{"compound": "SrAuH3", "space_group": "R3m, #160", "method": "DFT-PBEsol", "lowest optical phonon at the zone centre (negative if imaginary) [cm⁻¹]": 44.30, "mean electronic relative permittivity": 6.794, "long-wavelength refractive index (mean over directions)": 2.607, "birefringence (extraordinary less ordinary index)": -0.240}
{"compound": "La4Ni3PtBi4", "space_group": "P-43m, #215", "method": "DFT-PBEsol", "transverse speed of sound in a polycrystal [km/s]": 2.029, "elastic Debye temperature [K]": 230.4}